Crystal	Symmetry	System	Method	Remark	Formation energy [eV]
ordered Sn$_{0.4375}$Ge$_{0.5625}$	P3m1	neutral missing Sn atom (site 2 of 7), in the germanium-rich limit, using a cell of 48 atoms	hybrid DFT (HSE06)	doubtful: it includes the strain energy of another functional's geometry	3.17